Computed values

Within PBEsol ΔSCF on r2SCAN geometries, an Al atom (bonded to 4 O at 1.77 to 1.88 Å; 2.6 Å from the defect's centre; 2.5 Å into the amorphous Al2O3 from the electrode's outer plane) at H on O's site (1.0 Å outside the electrode's outer plane) in a stack of Mo(110)/a-Al$_{2}$O$_{3}$/Mo(110) stack with 6.2 extra O atoms per nm² (remark: atoms' shifts narrowly missed their lab check; one small model of the interface; the stack has a lower, rebuilt form; the oxide's binding energies are probably too high) is found to have a core-level Al 2p binding energy (from the Fermi level, calibrated to one measured line) of 74.48 eV.